Simulation summary

* gaseous TiF2(NMe2), name: (dimethylamido)difluorotitanium: ωB97M-V//ωB97X-D3(BJ) (remark: not checked against measurements) vertical ionization energy 7.82 eV, adiabatic ionization energy 7.59 eV, vertical electron affinity 0.35 eV
* gaseous TaEt, name: ethyltantalum: CCSD(T)//ωB97X-D3(BJ) (remark: not checked against measurements) vertical ionization energy 6.88 eV, adiabatic ionization energy (the cation is rearranged) 6.72 eV, vertical electron affinity 0.51 eV, adiabatic electron affinity 0.61 eV, anion vertical detachment energy 0.65 eV
* gaseous WF4(OH), name: tetrafluoro(hydroxo)tungsten: PBE0-D3(BJ)//ωB97X-D3(BJ) (remark: not checked against measurements) vertical ionization energy 9.23 eV, adiabatic ionization energy 8.45 eV, vertical electron affinity 1.27 eV
* gaseous AsOBr3, name: tribromooxoarsenic: r²SCAN-D4//ωB97X-D3(BJ) (remark: not checked against measurements) vertical ionization energy 10.45 eV, adiabatic ionization energy 10.06 eV, vertical electron affinity 2.12 eV, adiabatic electron affinity 3.33 eV, anion vertical detachment energy 3.93 eV
* gaseous BH2(tBu), name: (tert-butyl)borane: ωB97M-V//ωB97X-D3(BJ) vertical ionization energy 10.34 eV
* gaseous ZnH(vinyl), name: hydrido(vinyl)zinc: CCSD(T)//ωB97X-D3(BJ) (remark: not checked against measurements) vertical ionization energy 10.22 eV, adiabatic ionization energy 9.33 eV
* gaseous MoO2FCl, name: chlorofluorodioxomolybdenum: PBE0-D3(BJ)//ωB97X-D3(BJ) (remark: not checked against measurements) vertical ionization energy 12.04 eV, adiabatic ionization energy 11.70 eV, vertical electron affinity 1.55 eV, adiabatic electron affinity 2.32 eV, anion vertical detachment energy 2.98 eV
* gaseous B(OEt)2, name: diethoxoboron: CCSD(T)//ωB97X-D3(BJ) (remark: not checked against measurements) vertical ionization energy 7.78 eV, adiabatic ionization energy 5.74 eV, vertical electron affinity 0.07 eV, adiabatic electron affinity 0.55 eV, anion vertical detachment energy 0.90 eV
* gaseous HCN, name: hydrogen cyanide: r²SCAN-D4//ωB97X-D3(BJ) (remark: this method's mean absolute error is over its lab check's limit) vertical ionization energy 13.66 eV
* gaseous InMe2(OSiH3), name: dimethyl(siloxo)indium: B2GP-PLYP-D3(BJ)//ωB97X-D3(BJ) (remark: not checked against measurements) vertical ionization energy 9.59 eV, adiabatic ionization energy 8.70 eV, adiabatic electron affinity 0.72 eV, anion vertical detachment energy 1.68 eV
* gaseous GaMe(OSiH3), name: methyl(siloxo)gallium: B2GP-PLYP-D3(BJ)//ωB97X-D3(BJ) (remark: not checked against measurements) vertical ionization energy 7.80 eV, adiabatic ionization energy 6.58 eV, vertical electron affinity 1.19 eV, adiabatic electron affinity 1.65 eV, anion vertical detachment energy 2.01 eV
* gaseous GaMe, name: methylgallium: ωB97M-V//ωB97X-D3(BJ) vertical ionization energy 7.93 eV
* gaseous NbCl4(SMe), name: tetrachloro(methanethiolato)niobium: r²SCAN-D4//ωB97X-D3(BJ) (remark: not checked against measurements) vertical ionization energy 9.49 eV, adiabatic ionization energy 8.70 eV, vertical electron affinity 2.41 eV, adiabatic electron affinity 2.85 eV, anion vertical detachment energy 2.96 eV
* gaseous GeH2Br2, name: dibromogermane: PBE0-D3(BJ)//ωB97X-D3(BJ) vertical ionization energy 10.36 eV
* gaseous V(NMe2)2, name: bis(dimethylamido)vanadium: B2GP-PLYP-D3(BJ)//ωB97X-D3(BJ) (remark: not checked against measurements; spin-contaminated) vertical ionization energy 6.39 eV, adiabatic ionization energy 5.88 eV
* gaseous Ti(OiPr)2, name: diisopropoxotitanium: PBE0-D3(BJ)//ωB97X-D3(BJ) (remark: not checked against measurements) vertical ionization energy 6.38 eV, adiabatic ionization energy 6.14 eV, vertical electron affinity 0.34 eV, adiabatic electron affinity 0.41 eV, anion vertical detachment energy 0.42 eV
* gaseous BH2Me, name: methylborane: r²SCAN-D4//ωB97X-D3(BJ) (remark: this method's mean absolute error is over its lab check's limit) vertical ionization energy 11.49 eV
* gaseous ClNO2, name: nitryl chloride: CCSD(T)//ωB97X-D3(BJ) (remark: not checked against measurements) vertical ionization energy 12.37 eV, adiabatic ionization energy (the cation is in loosely held pieces) 10.70 eV, vertical electron affinity 0.46 eV, adiabatic electron affinity (the anion is much stretched) 2.48 eV, anion vertical detachment energy (the anion is much stretched) 3.74 eV
* gaseous MgCl(SH), name: chloro(sulfanyl)magnesium: r²SCAN-D4//ωB97X-D3(BJ) (remark: not checked against measurements) vertical ionization energy 9.66 eV, adiabatic ionization energy 9.52 eV, vertical electron affinity 0.44 eV, adiabatic electron affinity 1.09 eV, anion vertical detachment energy 1.79 eV
* gaseous GeF2Cl, name: chlorodifluorogermyl radical: ωB97M-V//ωB97X-D3(BJ) (remark: not checked against measurements) vertical ionization energy 10.69 eV, adiabatic ionization energy 9.41 eV, vertical electron affinity 2.94 eV, adiabatic electron affinity 3.85 eV, anion vertical detachment energy 4.47 eV
* gaseous Y(SiH3)3, name: tris(silyl)yttrium: B2GP-PLYP-D3(BJ)//ωB97X-D3(BJ) (remark: not checked against measurements) vertical ionization energy 8.35 eV, adiabatic ionization energy (the cation is rearranged) 6.43 eV, vertical electron affinity 1.53 eV, adiabatic electron affinity 1.73 eV, anion vertical detachment energy 1.83 eV
* gaseous C2F5Br, name: bromopentafluoroethane: PBE0-D3(BJ)//ωB97X-D3(BJ) vertical ionization energy 11.65 eV, adiabatic ionization energy 11.18 eV
* gaseous TeBr4, name: tellurium tetrabromide: r²SCAN-D4//ωB97X-D3(BJ) (remark: not checked against measurements) vertical ionization energy 9.39 eV, adiabatic ionization energy 9.12 eV, vertical electron affinity 2.15 eV, adiabatic electron affinity 3.63 eV, anion vertical detachment energy 4.13 eV
* gaseous Rh(Me-amd)(C2H4), name: (N,N'-dimethylacetamidinato)(ethylene)rhodium: ωB97M-V//ωB97X-D3(BJ) (remark: not checked against measurements) vertical ionization energy 6.79 eV, adiabatic ionization energy 6.48 eV, adiabatic electron affinity 0.77 eV, anion vertical detachment energy 1.54 eV
* gaseous Zn(O2CH)2, name: bis(formato)zinc: B2GP-PLYP-D3(BJ)//ωB97X-D3(BJ) (remark: not checked against measurements) vertical ionization energy 11.25 eV, adiabatic ionization energy (the cation is rearranged) 10.57 eV, adiabatic electron affinity (the anion is rearranged) 0.74 eV, anion vertical detachment energy (the anion is rearranged) 2.35 eV
* gaseous Si(OH)(OMe)2, name: hydroxodimethoxosilicon: ωB97M-V//ωB97X-D3(BJ) (remark: not checked against measurements) vertical ionization energy 7.69 eV, adiabatic ionization energy 6.14 eV, vertical electron affinity 0.64 eV, adiabatic electron affinity 1.53 eV, anion vertical detachment energy 2.47 eV
* gaseous IrI(CO)3, name: tricarbonyliodoiridium: PBE0-D3(BJ)//ωB97X-D3(BJ) (remark: not checked against measurements) vertical ionization energy 8.66 eV, adiabatic ionization energy 8.62 eV, adiabatic electron affinity 1.88 eV
* gaseous GeH(OMe)2, name: hydridodimethoxogermanium: r²SCAN-D4//ωB97X-D3(BJ) (remark: not checked against measurements) vertical ionization energy 8.03 eV, adiabatic ionization energy 7.14 eV, vertical electron affinity 1.06 eV, adiabatic electron affinity 2.00 eV, anion vertical detachment energy 2.59 eV
* gaseous CoO(OH), name: hydroxooxocobalt: ωB97M-V//ωB97X-D3(BJ) (remark: not checked against measurements; the double hybrid and the other functionals disagree; spin-contaminated) vertical ionization energy 10.70 eV
* gaseous TaOI, name: iodooxotantalum: ωB97M-V//ωB97X-D3(BJ) (remark: not checked against measurements; a ground state's spin is unsure) vertical ionization energy 7.90 eV, adiabatic ionization energy 7.74 eV, adiabatic electron affinity 2.00 eV
* gaseous InO(OH), name: hydroxooxoindium: PBE0-D3(BJ)//ωB97X-D3(BJ) (remark: not checked against measurements) vertical ionization energy 9.30 eV, adiabatic ionization energy 9.09 eV, vertical electron affinity 0.79 eV, adiabatic electron affinity 1.61 eV, anion vertical detachment energy 2.66 eV
* gaseous Sn(NCO)4, name: tetrakis(isocyanato)tin: ωB97M-V//ωB97X-D3(BJ) (remark: not checked against measurements) vertical ionization energy 11.57 eV, adiabatic ionization energy 10.85 eV, vertical electron affinity 0.59 eV, adiabatic electron affinity 2.54 eV, anion vertical detachment energy 4.29 eV